DFT results

1. KCl, slab cut parallel to the (110) plane, roughly 9 Å in thickness, outermost K sites occupied by Cs: HSE06@PBE E_vac − E_VBM 5.81 eV
2. Al5P3N2 [R3m], (11-20) surface, 5.4 Å film: r2SCAN meta-GGA E_vac − E_VBM 5.51 eV
3. MgZn₄S₅, slab cut parallel to the (11-20) plane, thickness ≈ 8 Å, indices referred to the ordered cell: r2SCAN meta-GGA E_vac − E_VBM 6.45 eV
4. chalcopyrite CuGaSe₂(1 1 0) surface [I-42d], 6.0 Å slab: RPBE E_vac − E_VBM 5.27 eV
5. SnHfO₃, free-standing 2D crystal: optB88-vdW E_vac − E_VBM 5.62 eV
6. 4H-GaSe, free-standing 2D crystal, 3 ML: PBE+D3(BJ) E_vac − E_VBM 5.32 eV; vs experiment: GaSe (phase not stated): ionisation energy = 5.4 eV
7. YAlO₃, slab cut parallel to the (11-20) plane, roughly 11 Å in thickness, outermost O sites occupied by Se: HSE06@PBE E_vac − E_VBM 7.64 eV
8. WSSe, neutral S vacancy (VS) in a sheet, 36-atom supercell: rSCAN (remark: doubtful) E_vac − E_VBM 5.94 eV